Simulation summary

| Compound | Space group | Functional | Remark | Result |
|---|---|---|---|---|
| tetragonal YFeIn<sub>5</sub> | P4/mmm | r²SCAN | not the ground state | mean density of states in a window of roughly ±0.2 eV centred on E<sub>F</sub> 0.523 states/eV per atom; spin polarisation in the vicinity of the Fermi level -19.54 %; highest spin magnetic moment among all atomic sites 2.374 Bohr magnetons |
| tetragonal Zr<sub>2</sub>HgSn | P4/mmm | r²SCAN | - | mean density of states in a window of roughly ±0.2 eV centred on E<sub>F</sub> 0.702 states/eV per atom; ⟨v<sub>F</sub>⟩ 4.265 10⁵ m/s |